Calculations on gaseous MoO2(NEtMe) (name: (ethylmethylamido)dioxomolybdenum) with ωB97X-D3(BJ) yield a molybdenum–oxygen distance (centre to ligand) of 1.690 Å, a d(Mo–N) of 1.926 Å, a smallest ∠(N–Mo–O) of 118 °, a maximum bond angle θ(N-Mo-O) of 123 ° and a bond angle ∠(O–Mo–O) of 118 °.
Calculations on a Ga atom (bonded to 4 O; 3.34 Å from the defect) at interstitial H (charge +1; as a hydroxyl; nearest metals Ga at 2.4 Å, Zn at 2.5 Å, Zn at 2.7 Å, Zn at 2.7 Å and Zn at 3.2 Å) in underdense amorphous InGaZnO4 of density 4.75 g/cm³ with LAK on r2SCAN geometries (remark: such values missed their lab check; a learned potential made the glass) yield a nuclear quadrupole coupling constant C_Q of ⁷¹Ga of 14.4 MHz.
Calculations on hexagonal BaSn3 (P63/mmc, #194) (DFT-r2SCAN optimised crystal structure) with r2SCAN + spin-orbit coupling + Boltzmann transport with a constant mean free path (remark: the same calculation in r2SCAN missed its lab check; so anisotropic that a polycrystal's value can lie far from the mean) yield an apparent carrier concentration from the magnitude of the mean Hall coefficient at 295 K of 0.699 ×10²² cm⁻³ and a 295 K Hall mobility per nm of MFP of 4.53 cm² V⁻¹ s⁻¹.
With r2SCAN+rVV10, we obtain for an S atom (bonded to H and C, and to Hf of the surface; accepting an H bond from N) of intact adsorbed EtSH on aminated monoclinic HfO2(001), with 3.8 bridging NH2 and 3.8 bridging OH per nm² (coverage 0.95 per nm²) (remark: the surface is metastable, as it has a lower form) a S–H bond length of 1.34 Å, a S–C bond length of 1.82 Å, a S(adsorbate)-Hf(surface) bond distance of 2.98 Å, a H···A distance as acceptor A in N–H···A of 2.41 Å and a height above the topmost non-hydrogen atom of the adsorbate-free surface of 1.4 Å.
Calculations on the aqueous cleavage of the Si-Ge bond of Si(GeH3)(OH)2-GeH3 (a cluster model of SiGe) by water (helped by HF) (3 further explicit waters, etchant at 1 mol/L, direct path with no adduct) with ωB97M-V/C-PCM//B3LYP-D4 (remark: this method missed its lab check; ωB97M-V's barriers for Ge and SiGe are far above those from measured etch rates) yield a largest free energy barrier at 25 °C measured from the reactants or any preceding minimum of 90.3 kJ mol⁻¹ and a per-bond log10 TST rate (rate in s⁻¹) for 1 M etchant at T = 25 °C of -3.0.
Calculations on a substitutional Ge impurity at the Si site neighboring the N vacancy in beta-trisilicon tetranitride (charge 0, spin 1/2, on the N site with 3 Si at a mean 1.73 Å, about Cs symmetry, nucleus: Si with 3 N at 1.72 to 1.74 Å, with the most spin) with hybrid DFT (HSE06) (remark: the isotropic part lacks core polarization) yield an isotropic ²⁹Si hyperfine parameter A_iso of -544 MHz and a ²⁹Si anisotropic hyperfine parameter b (with A∥ = a + 2b) of -35.9 MHz.
With r2SCAN on r2SCAN+rVV10 geometries, we obtain for a Pt atom (in C8H13Pt; bonded to 3 C, and to 3 Mo of the surface) of the adsorbed product of the step Pt(MeCp)Me3 → Pt(MeCp)Me2* + Me* on pristine Mo(110) (adsorbed at an areal density of 0.89/nm²) (remark: the product may have lower forms) a ground-state partial charge on Pt from Bader analysis of -0.17 e, a net Bader charge of the core-ionized platinum atom, core-hole charge included of -0.10 e and a number of electrons gained by the adsorbate on core-hole formation from Bader analysis, which overestimates the charge transfer of 0.84.
Calculations on one silver atom incorporated on the iridium sublattice of IrSi at 0.6 Å below the silicon-terminated (011) face (lattice constants ordered b < a < c) with BEEF-vdW on rescaled rev-vdW-DF2 geometries (remark: the same calculation in rev-vdW-DF2 missed its lab check on pure metals) yield an E_sub (Ag replacing Ir, solid Ag and Ir as references) of 1.14 eV and an E_segr from a like site at 3.5 Å depth to this site (negative if exothermic) of -0.47 eV.
With LAK on r2SCAN geometries, we obtain for a Ga atom (bonded to 5 O; 3.83 Å from the defect) at interstitial H (charge -1; as H on metal; nearest metals Zn at 1.7 Å, Zn at 1.7 Å, Zn at 2.4 Å, Zn at 3.1 Å and In at 3.1 Å) in amorphous In-Ga-Zn-O (In:Ga:Zn = 1:3:2) (remark: such values missed their lab check; a learned potential made the glass; usually not the lowest form at this charge) a nuclear quadrupole coupling constant C_Q of ⁷¹Ga of -23.4 MHz.
Calculations on the initial uptake of HfI4 after the inhibitor bis(dimethylamino)dimethylsilane (100 Pa; a full layer wherever it stays) on clean Cu(111) compared with amorphous SiO2 with an OH density of 4.1 nm⁻² (10 Pa precursor partial pressure) with transition-state theory on r2SCAN+rVV10 (no better than guessing on published processes) (remark: this method missed its lab check on sticking probabilities; first steps on ideal surfaces, not a film's selectivity; one patch of a glass that a learned potential made; the reference surface relaxed to a lower form; the slab has a lower form; this approach missed its lab check on selectivity; uptake on Cu(111) may be too high; uptake on SiO2 may be too high) yield a log10 of the uptake rate ratio of Cu(111) to SiO2 at 150 °C of 4.6, a log10 of the uptake rate ratio of Cu(111) to SiO2 at 250 °C of 4.8 and a log10 of the uptake rate ratio of Cu(111) to SiO2 at 350 °C of 4.9.
Calculations on a HfO2 film on Si(001) (interface 1, the upper (001) face of Si against HfO2) with HISS (remark: one small model of the interface; the same calculation in HSE06 missed its lab check) yield a valence band offset of silicon with amorphous HfO2, as VBM of silicon minus VBM of the amorphous HfO2 of 2.49 eV and a conduction band minimum of amorphous HfO2 relative to the Si conduction band minimum of 2.46 eV.
Calculations on zincblende Al0.75Sc0.25N with 4.17% of the cations replaced by Mg and 4.17% of the anions by O (unstressed, disorder represented by a single Al34Sc12Mg2N46O2 quasirandom cell) with DFT (PBEsol) (remark: not checked against measurements) yield a relative energy (wurtzite phase = 0) of 97.6 meV per formula unit.